harmonic transition-state theory on rev-vdW-DF2 gives dissociation of adsorbed RuO3(OH) into RuO4* and H* on Al-terminated RuAl(100) (remark: this method missed its lab check on barriers; the surface itself rearranges) a log10 of the reverse rate constant in s⁻¹ at 300 °C, per site at unit coverages of 3.6.

harmonic transition-state theory on r2SCAN+rVV10//rev-vdW-DF2 gives the reaction Al(CH3CH(CH2)CH3)3Cl* + TiCl3* → Al(CH3CH(CH2)CH3)2Cl* + Ti(CH3CH(CH2)CH3)Cl3* on Al-terminated γ-TiAl(110) (remark: the same calculation in rev-vdW-DF2 missed its lab check on barriers; the slab's lower magnetic state isn't used) a log10 of the reverse rate constant in s⁻¹ at 300 °C, per site at unit coverages of 0.6.

harmonic transition-state theory on RPBE//rev-vdW-DF2 predicts that SiCl4* dissociation to SiCl3* + Cl* at the (111) surface of molybdenum (remark: it probably has a faster way to split; no saddle, as the path falls straight to the products; a reactant or product has no intact minimum; further bonds break past the saddle) has a log10 of the reverse rate constant in s⁻¹ at 300 °C, per site at unit coverages of 1.1.

harmonic transition-state theory on r2SCAN+rVV10//rev-vdW-DF2 gives the reaction SiBrI* → SiBr* + I* on Si/Ti-terminated C54-TiSi2(131) (axes a < b < c) (remark: the same calculation in rev-vdW-DF2 missed its lab check on barriers; a lower path, on which other bonds change too, may exist; the barrier may be far too high, as the path may not begin at the reactant's lowest pose; the path may not begin at the reactant's pose) a log10 of the reverse rate constant in s⁻¹ at 300 °C, per site at unit coverages of 5.8.

harmonic transition-state theory on optB88-vdW//rev-vdW-DF2 gives the reaction Ru(cyclo[C(CHCH3)CHCHCHCH])(dmpd)* → Ru(dmpd)* + cyclo[C(CHCH3)CHCHCHCH]* on Ru(10-11) (dmpd: 2,4-dimethylpentadienyl) (remark: the same calculation in rev-vdW-DF2 missed its lab check on barriers; the barrier may be too low, as DFT didn't follow the whole path; the saddle is mainly another motion than the bond's breaking) a log10 of the reverse rate constant in s⁻¹ at 300 °C, per site at unit coverages of 1.0.

harmonic transition-state theory on rev-vdW-DF2 gives the surface reaction MoCl2(a) → MoCl(a) + Cl(a) on the Si termination of hexagonal MoSi2(10-11) (remark: this method missed its lab check on barriers; the barrier may be too low, as DFT didn't follow the whole path; the barrier may be far too high, as the path may not begin at the reactant's lowest pose; the path may not begin at the reactant's pose) a log10 of the reverse rate constant in s⁻¹ at 300 °C, per site at unit coverages of 6.1.

harmonic transition-state theory on RPBE//rev-vdW-DF2 gives SiF2(CH3)2* dissociation into SiF2CH3* and CH3* on W(110) (remark: the saddle is mainly another motion than the bond's breaking) a log10 of the reverse rate constant in s⁻¹ at 300 °C, per site at unit coverages of -3.0 and a log10 of the reactive sticking coefficient at 300 °C of -16.6.

harmonic transition-state theory on r2SCAN+rVV10//rev-vdW-DF2 gives the conversion of adsorbed Ti(N(CH3)2)2Cl2 and Al(CH3)2 species into adsorbed Ti(N(CH3)2)2Cl and Al(CH3)2Cl species on Al3Ti(110) with Al termination (remark: the same calculation in rev-vdW-DF2 missed its lab check on barriers; an adsorbate has partly split; may include the slab's own magnetism; further bonds break past the saddle) a log10 of the reverse rate constant in s⁻¹ at 300 °C, per site at unit coverages of 7.5.

harmonic transition-state theory on r2SCAN+rVV10//rev-vdW-DF2 predicts that the Al(CH3)3Cl + Rh(PF3)2 → Rh(CH3)(PF3)2 + Al(CH3)2Cl reaction with all species adsorbed on Al/Rh-terminated RhAl(110) (remark: the same calculation in rev-vdW-DF2 missed its lab check on barriers; only an estimate, as no saddle converged; further bonds break past the saddle) has a log10 of the reverse rate constant in s⁻¹ at 300 °C, per site at unit coverages of 1.1.

harmonic transition-state theory on optB88-vdW//rev-vdW-DF2 gives dissociation of adsorbed SiCl2I2 into SiCl2I* and I* on Si-terminated TaSi2(10-12) (remark: the same calculation in rev-vdW-DF2 missed its lab check on barriers; the surface itself rearranges) a log10 of the reverse rate constant in s⁻¹ at 300 °C, per site at unit coverages of -2.2.

harmonic transition-state theory on RPBE//rev-vdW-DF2 predicts that the reaction CHOH* → CH* + OH* on Si-terminated PtSi(011) (axes b < a < c) (remark: the surface itself rearranges) has a log10 of the reverse rate constant in s⁻¹ at 300 °C, per site at unit coverages of -3.9.

harmonic transition-state theory on r2SCAN+rVV10//rev-vdW-DF2 predicts that the reaction MoH(NH3)Cp2* → MoHCp2* + NH3* on Mo/N-terminated β-Mo2N(001) (remark: the same calculation in rev-vdW-DF2 missed its lab check on barriers; the program warned about an electronic state) has a log10 of the reverse rate constant in s⁻¹ at 300 °C, per site at unit coverages of 3.9.

harmonic transition-state theory on RPBE//rev-vdW-DF2 gives the surface reaction Al(C2H5)2* + CuI* ⟶ Al(C2H5)2I* + Cu* on the Al-terminated (001) slab of θ-phase CuAl2 (remark: the surface itself rearranges) a log10 of the reverse rate constant in s⁻¹ at 300 °C, per site at unit coverages of 5.6.

harmonic transition-state theory on RPBE//rev-vdW-DF2 gives the formation of Co(TMEDA)Cl* and Al(C2H5)2Cl* from Co(TMEDA)Cl2* and Al(C2H5)2* over Al/Co-terminated CoAl(110) (tmeda: tetramethylethylenediamine) (remark: only an estimate, as no saddle converged) a log10 of the reverse rate constant in s⁻¹ at 300 °C, per site at unit coverages of -1.1.

harmonic transition-state theory on RPBE//rev-vdW-DF2 gives the decomposition of an adsorbed C6 chain to adsorbed CCCC and adsorbed C2 on Al3Sc(111) with mixed Al/Sc termination (chain-C6: a chain of bare carbon atoms) (remark: the surface itself rearranges) a log10 of the reverse rate constant in s⁻¹ at 300 °C, per site at unit coverages of 1.5.

harmonic transition-state theory on optB88-vdW//rev-vdW-DF2 predicts that Co(CH2CHCH2)(CO)3* dissociation to Co(CO)3* + CH2CHCH2* on CoSi2(111)-Si (remark: the same calculation in rev-vdW-DF2 missed its lab check on barriers; DFT didn't follow the whole path) has a log10 of the reverse rate constant in s⁻¹ at 300 °C, per site at unit coverages of -6.6 and a log10 of the reactive sticking coefficient at 300 °C of -6.4.